Simulation summary

We ran RPA@r2SCAN on triclinic SbAsN2O2 in P1, No. 1 and found that its energy of mixing from SbNO and AsNO in the Cc structure is -6.622 meV/atom.